Calculated properties

| crystal | space group | theory | result |
|---|---|---|---|
| Sc4PdIn3 | P4/mmm | DFT (r2SCAN) | formation enthalpy -0.63 eV per atom |
| SrPmAgS3 | P2_1/m | DFT (r2SCAN) | electron mass parallel to the b-axis 0.33 m₀; electron effective mass at 3° from the a axis 0.42 m₀; electron effective mass at 3° from the normal to the ab plane 2.8 m₀ |